We ran r2SCAN on VFe11Si4 (R-3m) and found that its orbital-resolved DOS at EF for V 3d (eV⁻¹ per V atom) is 0.32, its orbital-resolved DOS at EF for Fe 3d (eV⁻¹ per Fe atom) is 0.66 and its orbital-resolved DOS at EF for Si 3p (eV⁻¹ per Si atom) is 0.19.
When IrGa3 (Imm2) is calculated with r2SCAN, the orbital-resolved DOS at EF for Ir 5d (eV⁻¹ per Ir atom) is 0.18, the orbital-resolved DOS at EF for Ga 4s (eV⁻¹ per Ga atom) is 0.014 and the orbital-resolved DOS at EF for Ga 4p (eV⁻¹ per Ga atom) is 0.068.
When Pt3RuY2Ge4 (P-4m2) is calculated with r2SCAN, the orbital-resolved DOS at EF for Y 4d (eV⁻¹ per Y atom) is 0.53, the orbital-resolved DOS at EF for Ru 4d (eV⁻¹ per Ru atom) is 0.46, the orbital-resolved DOS at EF for Pt 5d (eV⁻¹ per Pt atom) is 0.17, the orbital-resolved DOS at EF for Ge 4s (eV⁻¹ per Ge atom) is 0.062 and the orbital-resolved DOS at EF for Ge 4p (eV⁻¹ per Ge atom) is 0.22.
When InZnPdRh (F-43m) is calculated with r2SCAN, the orbital-resolved DOS at EF for Rh 4d (eV⁻¹ per Rh atom) is 0.86, the orbital-resolved DOS at EF for Pd 4d (eV⁻¹ per Pd atom) is 0.38, the orbital-resolved DOS at EF for Zn 3d (eV⁻¹ per Zn atom) is 0.008, the orbital-resolved DOS at EF for In 5s (eV⁻¹ per In atom) is 0.043 and the orbital-resolved DOS at EF for In 5p (eV⁻¹ per In atom) is 0.51.
We ran r2SCAN on Co4Ta4Si7 (I4/mmm) and found that its orbital-resolved DOS at EF for Ta 5d (eV⁻¹ per Ta atom) is 0.69, its orbital-resolved DOS at EF for Co 3d (eV⁻¹ per Co atom) is 0.61 and its orbital-resolved DOS at EF for Si 3p (eV⁻¹ per Si atom) is 0.12.
We ran r2SCAN+rVV10 on NiMnTe4 (P2/m) and found that its orbital-resolved DOS at EF for Ni 3d (eV⁻¹ per Ni atom) is 0.35, its orbital-resolved DOS at EF for Mn 3d (eV⁻¹ per Mn atom) is 0.25, its orbital-resolved DOS at EF for Te 5s (eV⁻¹ per Te atom) is 0.015 and its orbital-resolved DOS at EF for Te 5p (eV⁻¹ per Te atom) is 0.43.
We ran r2SCAN on Cu2BaSi (Pmmn) and found that its orbital-resolved DOS at EF for Ba 5d (eV⁻¹ per Ba atom) is 0.57, its orbital-resolved DOS at EF for Cu 3d (eV⁻¹ per Cu atom) is 0.058 and its orbital-resolved DOS at EF for Si 3p (eV⁻¹ per Si atom) is 0.21.
We ran r2SCAN on BiAlGa (P21/m) and found that its orbital-resolved DOS at EF for Ga 4s (eV⁻¹ per Ga atom) is 0.085, its orbital-resolved DOS at EF for Ga 4p (eV⁻¹ per Ga atom) is 0.18, its orbital-resolved DOS at EF for Al 3p (eV⁻¹ per Al atom) is 0.20, its orbital-resolved DOS at EF for Bi 6s (eV⁻¹ per Bi atom) is 0.034 and its orbital-resolved DOS at EF for Bi 6p (eV⁻¹ per Bi atom) is 0.41.
We ran r2SCAN on SnAu2U (I4/mmm) and found that its orbital-resolved DOS at EF for U 6d (eV⁻¹ per U atom) is 0.38, its orbital-resolved DOS at EF for U 5f (eV⁻¹ per U atom) is 0.64, its orbital-resolved DOS at EF for Au 5d (eV⁻¹ per Au atom) is 0.059, its orbital-resolved DOS at EF for Sn 5s (eV⁻¹ per Sn atom) is 0.061 and its orbital-resolved DOS at EF for Sn 5p (eV⁻¹ per Sn atom) is 0.26.
We ran r2SCAN on Mn8Si2B3 (Pmmn) and found that its orbital-resolved DOS at EF for Mn 3d (eV⁻¹ per Mn atom) is 0.48, its orbital-resolved DOS at EF for Si 3p (eV⁻¹ per Si atom) is 0.16 and its orbital-resolved DOS at EF for B 2p (eV⁻¹ per B atom) is 0.098.
When Ga3Ni4Ba2Si (P-4m2) is calculated with r2SCAN, the orbital-resolved DOS at EF for Ba 5d (eV⁻¹ per Ba atom) is 0.41, the orbital-resolved DOS at EF for Ni 3d (eV⁻¹ per Ni atom) is 0.69, the orbital-resolved DOS at EF for Ga 4s (eV⁻¹ per Ga atom) is 0.060, the orbital-resolved DOS at EF for Ga 4p (eV⁻¹ per Ga atom) is 0.47 and the orbital-resolved DOS at EF for Si 3p (eV⁻¹ per Si atom) is 0.50.
When Ag2AuSb (I4/mmm) is calculated with r2SCAN, the orbital-resolved DOS at EF for Ag 4d (eV⁻¹ per Ag atom) is 0.050, the orbital-resolved DOS at EF for Au 5d (eV⁻¹ per Au atom) is 0.080, the orbital-resolved DOS at EF for Sb 5s (eV⁻¹ per Sb atom) is 0.060 and the orbital-resolved DOS at EF for Sb 5p (eV⁻¹ per Sb atom) is 0.50.
We ran r2SCAN on MgMn3Pd6 (P-1) and found that its orbital-resolved DOS at EF for Mn 3d (eV⁻¹ per Mn atom) is 0.20 and its orbital-resolved DOS at EF for Pd 4d (eV⁻¹ per Pd atom) is 0.19.
We ran r2SCAN on Au7Pd5Ba (Imm2) and found that its orbital-resolved DOS at EF for Ba 5d (eV⁻¹ per Ba atom) is 0.19, its orbital-resolved DOS at EF for Pd 4d (eV⁻¹ per Pd atom) is 0.56 and its orbital-resolved DOS at EF for Au 5d (eV⁻¹ per Au atom) is 0.10.
When Ag2Pd7Sr3 (R-3m) is calculated with r2SCAN, the orbital-resolved DOS at EF for Sr 4d (eV⁻¹ per Sr atom) is 0.17, the orbital-resolved DOS at EF for Pd 4d (eV⁻¹ per Pd atom) is 0.33 and the orbital-resolved DOS at EF for Ag 4d (eV⁻¹ per Ag atom) is 0.028.
We ran r2SCAN on Ir5FeTi4 (P4/mmm) and found that its orbital-resolved DOS at EF for Ti 3d (eV⁻¹ per Ti atom) is 0.88, its orbital-resolved DOS at EF for Fe 3d (eV⁻¹ per Fe atom) is 0.62 and its orbital-resolved DOS at EF for Ir 5d (eV⁻¹ per Ir atom) is 0.56.
We ran r2SCAN on Y2Mg3In3 (Pmmm) and found that its orbital-resolved DOS at EF for Y 4d (eV⁻¹ per Y atom) is 0.87, its orbital-resolved DOS at EF for In 5s (eV⁻¹ per In atom) is 0.018 and its orbital-resolved DOS at EF for In 5p (eV⁻¹ per In atom) is 0.35.
When ordered Ba0.5Ca0.5CuZn (P-3m1) is calculated with r2SCAN, the orbital-resolved DOS at EF for Ba 5d (eV⁻¹ per Ba atom) is 0.87, the orbital-resolved DOS at EF for Ca 3d (eV⁻¹ per Ca atom) is 0.46, the orbital-resolved DOS at EF for Cu 3d (eV⁻¹ per Cu atom) is 0.056 and the orbital-resolved DOS at EF for Zn 3d (eV⁻¹ per Zn atom) is 0.005.
We ran r2SCAN on Pd4LaTe2 (P42/mnm) and found that its orbital-resolved DOS at EF for La 5d (eV⁻¹ per La atom) is 0.40, its orbital-resolved DOS at EF for La 4f (eV⁻¹ per La atom) is 0.10, its orbital-resolved DOS at EF for Pd 4d (eV⁻¹ per Pd atom) is 0.55, its orbital-resolved DOS at EF for Te 5s (eV⁻¹ per Te atom) is 0.025 and its orbital-resolved DOS at EF for Te 5p (eV⁻¹ per Te atom) is 0.44.
We ran r2SCAN on Rh5MnMg6 (Cmmm) and found that its orbital-resolved DOS at EF for Mn 3d (eV⁻¹ per Mn atom) is 0.28 and its orbital-resolved DOS at EF for Rh 4d (eV⁻¹ per Rh atom) is 0.35.
We ran r2SCAN on NiBaS2 (P4/nmm) and found that its orbital-resolved DOS at EF for Ba 5d (eV⁻¹ per Ba atom) is 0.057, its orbital-resolved DOS at EF for Ni 3d (eV⁻¹ per Ni atom) is 0.62 and its orbital-resolved DOS at EF for S 3p (eV⁻¹ per S atom) is 0.23.
When Cm4SiS3 (I4/mmm) is calculated with r2SCAN, the Cm-6d N(EF) in states per eV per Cm atom is 0.45, the Cm-5f N(EF) in states per eV per Cm atom is 0.18, the orbital-resolved DOS at EF for Si 3p (eV⁻¹ per Si atom) is 0.21 and the orbital-resolved DOS at EF for S 3p (eV⁻¹ per S atom) is 0.044.
We ran r2SCAN on IrRhLa3 (C2/m) and found that its orbital-resolved DOS at EF for La 5d (eV⁻¹ per La atom) is 0.63, its orbital-resolved DOS at EF for La 4f (eV⁻¹ per La atom) is 0.056, its orbital-resolved DOS at EF for Rh 4d (eV⁻¹ per Rh atom) is 0.13 and its orbital-resolved DOS at EF for Ir 5d (eV⁻¹ per Ir atom) is 0.15.
We ran r2SCAN on Ta4MoS8 (P63/mmc) and found that its orbital-resolved DOS at EF for Ta 5d (eV⁻¹ per Ta atom) is 0.26, its orbital-resolved DOS at EF for Mo 4d (eV⁻¹ per Mo atom) is 0.27 and its orbital-resolved DOS at EF for S 3p (eV⁻¹ per S atom) is 0.042.